We ran r2SCAN+rVV10 on a Nb-for-Pd substitution in delafossite CoO2Pd (sublattice concentration 1/7) and found that its energy of substitution is -1.7 eV.
When a neutral O vacancy (next to 6 Ba) in Ba4RhO6 (I4/mmm) (33-atom cell) is calculated with AM05, the D(E) averaged from about 0.4 eV below to about 0.4 eV above E_F is 0.360 states/eV per atom.
We ran DFT-PBEsol on CsRbNp2Cu2S6 (Amm2) and found that its magnetic moment is 0.5 μ_B/atom.
When Cu8Pd(100) surface (I4/mmm, no. 139) (3.8 Å thick) is calculated with SevenNet-0 (machine-learned potential), the γ_surf is 1.6 J m-2.